Calculated properties

| Crystal | Space group | Case | Functional | Remark | Result |
|---|---|---|---|---|---|
| monoclinic HfO2 | P21/c | Ba on Hf's site next to interstitial F, charge 0, spin 1/2, about C1 symmetry, nucleus: Hf with 7 O at 2.05 to 2.19 Å, 2.08 Å from the atom with the most spin | HSE | a lower, rearranged state exists; the isotropic part lacks core polarization | principal ¹⁷⁷Hf hyperfine value (smallest in size) -23.8 MHz; principal ¹⁷⁷Hf hyperfine value (middle in size) -25.2 MHz; principal ¹⁷⁷Hf hyperfine value (largest in size) -26.2 MHz |
| theta-Al₂O₃ | - | gallium–magnesium complex (Ga_Al–Mg_Al), charge +1, spin 1, on the Al site with 4 O at a mean 1.77 Å and the Al site with 6 O at a mean 1.93 Å, about C1 symmetry, nucleus: Al with 4 O at 1.73 to 1.83 Å, 3.56 Å from the atom with the most spin | HSE | the isotropic part lacks core polarization | isotropic ²⁷Al hyperfine coupling a -11.2 MHz; axial ²⁷Al hyperfine coupling b (A∥ = a + 2b) 0.62 MHz |
| γ-InSe (R3m) with Si on 3.12% of the In sites (5.3×10²⁰ cm⁻³) | - | bulk layered crystal, periodic array of neutral dopants, site beside 3 Se and 1 In (in its layer's upper half, along z), at the undoped r2SCAN+rVV10 lattice, site symmetry 3m, no spin-orbit coupling | LAK on r²SCAN+rVV10 geometries | not checked against measurements; another form is close in energy, and other methods may prefer it | dopant scattering potential for electrons (rms matrix element times cell volume, between states 0.94 Å⁻¹ apart and 0.76 eV from the band edge) 39 eV Å³ |
| acetic acid adsorbed on bare Si(111), with adatoms and rest atoms (2×2) | - | associative (non-dissociative) adsorption at 0.65 nm⁻² | r²SCAN+rVV10 | at best metastable, as a reacted form is lower in r2SCAN+rVV10; a bond of the surface opens | shortest bond from adsorbate C to surface Si 1.97 Å; shortest bond from adsorbate O to surface Si 1.66 Å; largest change in C-O bond length on adsorption 0.230 Å; largest change in C-C bond length on adsorption 0.017 Å; largest change in C-H bond length on adsorption 0.006 Å |
| outward O diffusion at Ru(101̄0) | - | 7 O* per cell, areal density 10.1 nm⁻², weakest-binding O emerging from its minimum-energy site ≤ 2.15 Å deep to its minimum-energy surface site, other O* staying adsorbed | rev-vdW-DF2 | not checked against measurements; a lower route may have been missed; the saddle leads to a state with another adatom moved; not the effective barrier, as the route passes a lower minimum that would trap the atom | energy of the saddle point relative to the starting site (without zero-point energy) 0.37 eV |
| Mn monomer at an A step (square microfacet) on Zn(0001) | - | - | transition-state theory on PBEsol with r²SCAN+rVV10's prefactor | the same calculation in r2SCAN+rVV10 missed its lab check on barriers; the adatom is metastable, as it's lower once it enters or rearranges the surface; the prefactor is assumed, and may be tenfold off; only a scale, as the barrier is under 3 kT | rate per path of descending the step by exchange (400 °C) 1.6e+11 s⁻¹ |
| α-cristobalite SiO2(101) with 4.9 single silanols per nm² | - | band of the O-H stretch of OH bonded to Si (one mode per cell) at the reacting site after the step O-HfCl3* + glycol → O-HfCl2(OCH2CH2OH)* + HCl (earlier: HfCl4 binds at O-H and loses Cl as HCl), 1.6 nm² cell | r²SCAN+rVV10 | not checked against measurements; the product may have lower forms | infrared intensity (per cell, field normal to the surface) 6.7 km/mol |
| a-InGaZnO (In:Ga:Zn = 1:4:1) | - | Ga atom (bonded to 4 O; 3.10 Å from the defect) at interstitial H (charge +1; as a hydroxyl; nearest metals Ga at 2.3 Å, Ga at 2.4 Å, Zn at 2.5 Å, Zn at 2.6 Å and Ga at 3.1 Å) | r²SCAN | not checked against measurements; a learned potential made the glass; without the cell's charged background, about 0.2 eV higher per unit of positive charge; with the core hole its sign may differ | initial-state Ga 1s binding-energy shift (relative to its element's mean in the defect-free film) 0.03 eV; initial-state Ga 1s binding-energy shift (relative to the same atom without the defect) 0.14 eV |
| Zn–O scission by HF₂⁻(aq) in a cluster model of In, Ga, Zn or Sn oxide such as IGZO or ITO (Zn(OH)(H₂O)₂–OSn(OH)₃) | - | pathway with the entering group first bound to the metal, at 1 M etchant with 3 more explicit waters | ωB97M-V/SMD//B3LYP-D4 | this method missed its lab check; the metal has fewer neighbors than in many solids, so may react far more easily than its film; the metal may hold too few waters; ωB97M-V's barriers on metals are below measured ones; forms with a further bridge, which can be much lower, were left out | gas-phase electronic part of the Gibbs energy barrier at 25 °C 49.5 kJ/mol; continuum solvation part of the Gibbs energy barrier at 25 °C -15.8 kJ/mol; zero-point part of the Gibbs energy barrier at 25 °C 1.5 kJ/mol; thermal enthalpy part of the Gibbs energy barrier at 25 °C -4.0 kJ/mol; entropic (-TΔS) part of the Gibbs energy barrier at 25 °C 8.2 kJ/mol |
| amorphous In-Ga-Zn oxide (In:Ga:Zn = 5:1:3) | - | Zn atom (bonded to 5 O at 1.99 to 2.19 Å), defect-free, quenched sample 6 | r²SCAN with semicore states | such values missed their lab check; a learned potential made the glass | quadrupole coupling C_Q of ⁶⁷Zn 17.2 MHz |
| amorphous In-Ga oxide (In:Ga = 1:1) | - | In atom (bonded to 5 O; 3.81 Å from the defect) at an O vacancy (charge +2; the missing O was bonded to 3 Ga; nearest metals Ga at 2.2 Å, Ga at 2.2 Å, Ga at 2.8 Å, Ga at 2.9 Å and Ga at 3.5 Å) | HSE06 on r²SCAN geometries | such values missed their lab check, which had only other elements; a learned potential made the glass; the sign means little, as η is near 1 | quadrupole coupling C_Q of ¹¹⁵In 243 MHz |
| O vacancy in the interfacial region between an amorphous Al₂O₃ film and the SnO(001) substrate | - | interface 2, depth 4.9 Å into a-Al₂O₃, 3 aluminum neighbors | HSE06+D3(BJ) | one site in one model; a lower structure may be missing; this method missed its lab check | transition level above valence band of SnO (+2/0) 0.24 eV; transition level below conduction band of SnO (+2/0) 0.00 eV; transition level above valence band of amorphous Al2O3 (+2/0) 3.60 eV; transition level below conduction band of amorphous Al2O3 (+2/0) 1.83 eV |
| amorphous SiBCN containing 8 atomic percent hydrogen (modeled as Si₂₈B₂₄N₅₄C₈H₁₀) | - | reaction B-N + HBr → B-Br + H-N of one molecule with one B-N bond, for a typical B–N bond of 1.44 Å, with 2 N and 1 C neighbors on the attacked B and 2 B and 1 Si on the leaving N, whose other bonds make angles of 98° and 129° with this bond | rev-vdW-DF2 on r²SCAN+rVV10 geometries | barely checked against measurements; the glass is a bond-switching model; this glass's gap and easiest reactions may be those of defects; probably about 0.2 eV too low, to judge by coupled cluster on molecules; the attacked bond doesn't fully break | transition-state energy (relative to the free gas and the empty glass) 2.29 eV; activation barrier (from the molecule's lowest state beside the bond) 0.20 eV |
| IrCl₃ + AlH(CH₃)₂ → IrHCl₂ + Al(CH₃)₂Cl (gas-phase ligand exchange) | - | - | PBE0-D3(BJ)//ωB97X-D3(BJ) | not checked against measurements; strong spin-orbit coupling is left out | reaction enthalpy at 298 K -193.9 kJ/mol |
| hydrolytic cleavage of the silicon–oxygen bond of the SiGe model compound Si(GeH₃)₃-OH by H2O in an aqueous medium | - | +3 explicit H2O, pure H2O, associative | PBE0-D3(BJ)/SMD//B3LYP-D4 | this method missed its lab check; the change with temperature is unreliable | log10 of the Eyring rate per bond in s⁻¹ (80 °C, in pure water) -0.2; log10 of the Eyring rate per bond in s⁻¹ (160 °C, in pure water) 0.6 |
| bare Mo(110) surface | - | band of the symmetric W-C stretch of C bonded to O and W (mixed with the skeletal bend at C bonded to O and W; one mode per cell) at the reacting site after the step W(CO)6 → W(CO)5* + CO*, lateral cell size 1.1 nm² | GGA-PBEsol | not checked against measurements; the product may have lower forms | infrared intensity (per cell, field normal to the surface) 7.5 km/mol |
| 2L MoSSe (SMoSe–SeMoS, AbA BcB stacking) | - | 1 GPa pressure applied perpendicular to the layers, first letter is the lowest site, anion sites in capitals | optB86b-vdW | not checked against measurements; sensitive to the choice of valence shells | interlayer spacing between the facing atomic planes 3.102 Å |
| beta-Si₃N₄ (101̄0) (clean surface) | - | C atom (in C6H6N; bonded to H and 2 C, and to Si of the surface) of reacted aniline (split into C6H6N (on Si) and H (on N)), adsorption density 0.76 nm⁻² | r²SCAN+rVV10 | other products may be lower | bond length C-H 1.09 Å; shortest bond length C-C 1.43 Å; longest bond length C-C 1.44 Å; bond length C-Si (to the surface) 2.15 Å; height above the adsorbate-free surface's top heavy atom 2.4 Å |
| In vacancy near the Al₂O₃/As-terminated In₀.₅Ga₀.₅As(001) interface | - | 8.4 Å into the In0.5Ga0.5As from interface 2, the lower As-terminated (001) face of In0.5Ga0.5As against Al2O3, at a site bonded to 4 As, Fermi level at the VBM of In0.5Ga0.5As, against tetragonal In | HSE | one site in one model; a hybrid's energy for a metal is a doubtful reference; not checked against measurements | formation energy (charge -2) 4.12 eV; formation energy (charge -3) 4.71 eV |
| Ta | Im3̄m | random distribution of Mo on the Ta sublattice, defect-to-lattice-site ratio 12.0:100 | GGA-PBEsol | - | typical distance from Mo to the nearest Mo 3.03 Å; typical distance from Mo to the nearest Ta 2.76 Å; typical distance from Ta to the nearest Ta 2.81 Å |
| monoclinic ZrO₂ | - | hafnium–hydrogen complex (Hf_Zr–Hᵢ), charge -1, atom: O with 1 Hf at 2.09 Å and 3 Zr at 2.14 to 2.32 Å, 2.1 Å from the defect | HSE06 ΔSCF on r²SCAN geometries | such values missed their lab check | core-level O 1s binding-energy shift (relative to the same site in the perfect crystal) -0.52 eV; core-level O 1s binding-energy shift (relative to the mean over O's sites in the perfect crystal) -0.27 eV |
| gallium zinc oxide (amorphous, 1 Ga per 5 Zn) | - | Zn atom (bonded to 4 O; 3.79 Å from the defect) at interstitial H (charge -1; as H on metal; nearest metals Zn at 1.6 Å, Zn at 1.8 Å, Zn at 3.0 Å, Zn at 3.0 Å and Zn at 3.2 Å) | LAK on r²SCAN geometries | such values missed their lab check; a learned potential made the glass; usually not the lowest form at this charge | quadrupole coupling C_Q of ⁶⁷Zn 10.8 MHz |
| amorphous As₂Se₃ network | - | one H2 molecule, TS geometry at one supercell's bottleneck, centred 1.98 Å from the nearest atom of the empty host, with a closest H–Se contact of 2.56 Å | r²SCAN+rVV10 | a learned potential made the glass | harmonic wavenumber of the guest with the glass held still (highest mode) 4300 cm-1; harmonic wavenumber of the guest with the glass held still (2nd highest mode) 640 cm-1; harmonic wavenumber of the guest with the glass held still (3rd highest mode) 420 cm-1; harmonic wavenumber of the guest with the glass held still (4th highest mode) 320 cm-1; harmonic wavenumber of the guest with the glass held still (5th highest mode) 270 cm-1 |
| a-InGaZnO (In:Ga:Zn = 1:2:1) | - | O atom (bonded to 1 In and 3 Ga; 4.00 Å from the defect) at interstitial H (charge -1; as H on metal; nearest metals Zn at 1.6 Å, Zn at 1.8 Å, Zn at 2.9 Å, In at 3.3 Å and Ga at 3.5 Å) | LAK on r²SCAN geometries | such values missed their lab check; a learned potential made the glass; usually not the lowest form at this charge; includes a lasting rearrangement of the glass | quadrupole coupling C_Q of ¹⁷O 3.86 MHz |
| MgO | Fm-3m | Ga on Mg's site next to N on O's site, charge +1, spin 1/2, about C2v symmetry, nucleus: O with 1 Ga at 2.06 Å and 5 Mg at 2.11 to 2.18 Å, 2.88 Å from the atom with the most spin, mean of 4 alike | PBEsol on HSE06 geometries | - | isotropic ¹⁷O hyperfine coupling a 0.65 MHz; axial ¹⁷O hyperfine coupling b (A∥ = a + 2b) -2.72 MHz; quadrupole coupling eQVzz/h of ¹⁷O -2.22 MHz; net spin on the atom (in its Voronoi cell) 0.014 electrons |
| gas-phase oxygen transfer TaHCp2 + N2O → TaH(O)Cp2 + N2 | - | - | transition-state theory with Eckart tunneling on r²SCAN-D4//ωB97X-D3(BJ) | the same calculation in ωB97M-V missed its lab check on rates; needs a change of spin, so may be far slower; another path, which needs no crossing of spins, may set the rate; overstated, as the saddle lies below the reactants; strong spin-orbit coupling is left out; a far lower saddle may exist | log10 of the rate constant in cm³ molecule⁻¹ s⁻¹ (100 °C, singlet path, high-pressure limit) -13.5; log10 of the rate constant in cm³ molecule⁻¹ s⁻¹ (200 °C, singlet path, high-pressure limit) -13.7; log10 of the rate constant in cm³ molecule⁻¹ s⁻¹ (300 °C, singlet path, high-pressure limit) -13.9; log10 of the rate constant in cm³ molecule⁻¹ s⁻¹ (400 °C, singlet path, high-pressure limit) -14.0 |
| a-InGaZnO (In:Ga:Zn = 2:3:1) | - | In atom (bonded to 5 O; to 4 O without the defect; 3.90 Å from the defect) at an O vacancy (charge 0; the missing O was bonded to 2 Ga and 1 Zn; nearest metals Ga at 0.9 Å, Ga at 2.0 Å, Zn at 2.2 Å, Zn at 2.9 Å and Ga at 3.2 Å) | LAK on r²SCAN geometries | such values missed their lab check, which had only other elements; a learned potential made the glass; includes a lasting rearrangement of the glass | quadrupole coupling C_Q of ¹¹⁵In -267 MHz |
| bilayer of GaSe-type Ga2SeTe (Te-Ga-Ga-Se from the bottom) on ZrSe2 in AbC AbbA stacking | - | sites labeled bottom to top, uppercase for anions and lowercase for cations, strained to the same lattice parameter | rev-vdW-DF2 | not checked against measurements; rough, as the gap is nearly or fully closed | valence band maximum relative to the vacuum above -5.305 eV; conduction band minimum relative to the vacuum above -5.305 eV |
| indium zinc oxide (amorphous, 1 In per 1 Zn) | - | O atom (bonded to 3 In and 1 Zn at 2.01 to 2.28 Å), no defects, quench #7 | LAK on r²SCAN geometries | such values missed their lab check; a learned potential made the glass; the sign means little, as η is near 1 | quadrupole coupling C_Q of ¹⁷O 2.21 MHz |
| gallium zinc oxide (amorphous, 1 Ga per 1 Zn) | - | Ga atom (with a share of the trapped electrons; neighbours O at 1.90, 1.90 and 1.92 Å; nearest metal Zn at 2.34 Å; 1.37 Å from the defect) at an O vacancy (charge 0; the missing O was bonded to 2 Ga and 1 Zn; nearest metals Ga at 1.4 Å, Zn at 1.9 Å, Ga at 2.0 Å, Ga at 3.3 Å and Ga at 3.4 Å) | HSE06 ΔSCF on r²SCAN geometries | not checked against measurements; a learned potential made the glass | core-level Ga 2p binding-energy shift (relative to its element's mean in the defect-free film) -1.07 eV |
| bare Ir(111) | - | band of the Ir-Si stretch of Si bonded to three C and Ir (mixed with the skeletal bend at Si bonded to three C and Ir; one mode per cell) at the reacting site before the step SiMe3* → SiMe2* + Me* (earlier: SiMe3(NMe2) dissociates at its bond to NMe2), 1.0 nm² cell | GGA-PBEsol | such values missed their lab check in r2SCAN+rVV10 | harmonic wavenumber 298 cm-1 |
| NH₃-assisted hydrolysis of the Si–Ge bond in the SiGe cluster model SiH(GeH₃)₂-GeH₃ in aqueous solution | - | plus 3 explicit H2O, etchant conc. 1 M, proceeding associatively on a path other than the lowest found | ωB97M-V/C-PCM//B3LYP-D4 | this method missed its lab check; rough, as a constrained structure stands in for a saddle; a structure keeps a stray imaginary mode; ωB97M-V's barriers for Ge and SiGe are far above those from measured etch rates | Gibbs energy barrier at 25 °C (largest rise from the reactants or any minimum reached first) 97.5 kJ/mol |